Se₂Te₄Zr₃ [No. 164], As_Se, on 1 of 8 sublattice sites / r2SCAN+D3(BJ) / density of electronic states g(E) within roughly 0.4 eV on either side of the Fermi level: 0.224 states/eV per atom
ScRh4In3 [C2/m] / r2SCAN+SOC / density of electronic states g(E) within roughly 0.4 eV on either side of the Fermi level: 0.436 states/eV per atom
C₂Ta₃Zn [No. 194], N_C, on 1 of 16 sublattice sites / HSE06 / density of electronic states g(E) within roughly 0.4 eV on either side of the Fermi level: 0.320 states/eV per atom
Mg₂PtSiSr [No. 107], Au_Pt, on 1 of 5 sublattice sites / r2SCAN / density of electronic states g(E) within roughly 0.4 eV on either side of the Fermi level: 0.377 states/eV per atom
Mg₃RuZn₈ [No. 156] / SOGGA / density of electronic states g(E) within roughly 0.4 eV on either side of the Fermi level: 0.247 states/eV per atom
CoFeNiPt [No. 47] / LDA / density of electronic states g(E) within roughly 0.4 eV on either side of the Fermi level: 0.961 states/eV per atom / spin polarization near the Fermi level: -28.86 % / largest single-site spin moment (m_max): 2.739 μB
ordered La₂AsTe₀.₅S₀.₅ [No. 74] / PBEsol / density of electronic states g(E) within roughly 0.4 eV on either side of the Fermi level: 0.422 states/eV per atom
As₃Ga₄N [No. 38], Liᵢ⁰, 32 atoms per supercell / r2SCAN+D3(BJ)-ATM / density of electronic states g(E) within roughly 0.4 eV on either side of the Fermi level: 0.094 states/eV per atom
Sn6Te3Se2 [C2/m] / PBEsol / density of electronic states g(E) within roughly 0.4 eV on either side of the Fermi level: 0.369 states/eV per atom
P₃Ti₅ [No. 193], Ta_Ti (5-fold site), on 1 of 20 sublattice sites / PBEsol / density of electronic states g(E) within roughly 0.4 eV on either side of the Fermi level: 0.840 states/eV per atom
GaInY [No. 189] / BEEF-vdW / density of electronic states g(E) within roughly 0.4 eV on either side of the Fermi level: 0.583 states/eV per atom
Sn₃Te₃Y₁₀ [No. 189] / MN15-L / density of electronic states g(E) within roughly 0.4 eV on either side of the Fermi level: 0.757 states/eV per atom
PPdS [No. 198], Pᵢ⁰, 24 atoms per supercell / HSE06 / density of electronic states g(E) within roughly 0.4 eV on either side of the Fermi level: 0.326 states/eV per atom
As₂W [No. 12], Pt_W, dopant: Pt, 8.33% / rev-vdW-DF2 / density of electronic states g(E) within roughly 0.4 eV on either side of the Fermi level: 0.399 states/eV per atom
CdLaPd [No. 157], Li_Pd (next to 3 Cd and 6 La), on 1 of 9 sublattice sites / r2SCAN / density of electronic states g(E) within roughly 0.4 eV on either side of the Fermi level: 0.710 states/eV per atom
ordered Zr₀.₅Ti₀.₅TaSi₄ [No. 5], vanadium-on-tantalum substitution, on 1 of 6 sublattice sites / r2SCAN / density of electronic states g(E) within roughly 0.4 eV on either side of the Fermi level: 0.399 states/eV per atom
Sc3Fe8Ga [Cm], Co substituting for Fe (site 1 of 4), 1 in 24 / r2SCAN / density of electronic states g(E) within roughly 0.4 eV on either side of the Fermi level: 0.695 states/eV per atom / spin polarization near the Fermi level: -36.06 % / net spin magnetisation per cell: 47.15 μB / largest single-site spin moment (m_max): 2.566 μB
Ag₇Au₃Sn [No. 156] / HSE06 / density of electronic states g(E) within roughly 0.4 eV on either side of the Fermi level: 0.240 states/eV per atom
PtTe [No. 166], Sn_Pt, dopant: Sn, 25% / r2SCAN+D3(BJ) / density of electronic states g(E) within roughly 0.4 eV on either side of the Fermi level: 0.540 states/eV per atom
C₅V₂Zr₃ [No. 166] / HSE12s (remark: doubtful: the cell's symmetry or starting geometry may have kept it from a lower structure) / density of electronic states g(E) within roughly 0.4 eV on either side of the Fermi level: 0.243 states/eV per atom
K₃Nb₂O₉Zr [No. 164], Zrᵢ⁰, 30 atoms per supercell / EV93 / density of electronic states g(E) within roughly 0.4 eV on either side of the Fermi level: 0.222 states/eV per atom
C₂N₃Nb₂Ti₃ [No. 139] / vdW-DF2 / density of electronic states g(E) within roughly 0.4 eV on either side of the Fermi level: 0.414 states/eV per atom
CaCu₃O₄ [No. 65], Sb_Ca, on 1 of 4 sublattice sites / PBEsol / density of electronic states g(E) within roughly 0.4 eV on either side of the Fermi level: 0.358 states/eV per atom / spin polarization near the Fermi level: 2.73 % / net spin magnetisation per cell: 0.203 μB / largest single-site spin moment (m_max): 0.188 μB
Cu₃RuZn₄ [No. 123], Ru_Cu⁰ (site 3 of 3), 32 atoms per supercell / r2SCAN / density of electronic states g(E) within roughly 0.4 eV on either side of the Fermi level: 0.369 states/eV per atom
Pt₂Si₃ [No. 194], Bi_Si (6-fold site), dopant: Bi, 16.7% / mBEEF / density of electronic states g(E) within roughly 0.4 eV on either side of the Fermi level: 0.363 states/eV per atom
S₅Se₅Sn₄V [No. 156], Va_Sn⁰ (site 3 of 4), 45 atoms per supercell / rVV10 / density of electronic states g(E) within roughly 0.4 eV on either side of the Fermi level: 0.522 states/eV per atom / spin polarization near the Fermi level: 29.35 % / net spin magnetisation per cell: 3.911 μB
NbSe₄Te₄W₃ [No. 156], W_Se⁰ (site 2 of 4), 36 atoms per supercell / rVV10 / density of electronic states g(E) within roughly 0.4 eV on either side of the Fermi level: 0.375 states/eV per atom
RhCoNiAl3 [P3m1] / LDA / density of electronic states g(E) within roughly 0.4 eV on either side of the Fermi level: 0.575 states/eV per atom / largest single-site spin moment (m_max): 0.000 μB
NiPd₂Sn₄ [No. 1] / MS-PBEl / density of electronic states g(E) within roughly 0.4 eV on either side of the Fermi level: 0.402 states/eV per atom
Nb₁₃Rh₃ [No. 38] / TM / density of electronic states g(E) within roughly 0.4 eV on either side of the Fermi level: 0.849 states/eV per atom
gamma-TiAl [P4/mmm], As substituting for Al, 1 in 16 / r2SCAN+rVV10 / density of electronic states g(E) within roughly 0.4 eV on either side of the Fermi level: 0.750 states/eV per atom
Co₁₁Cu₃ [No. 187], Au_Co (site 1 of 6), dopant: Au, 9.09% / HSE06 / density of electronic states g(E) within roughly 0.4 eV on either side of the Fermi level: 0.336 states/eV per atom / spin polarization near the Fermi level: -35.81 % / net spin magnetisation per cell: 18.63 μB / largest single-site spin moment (m_max): 2.104 μB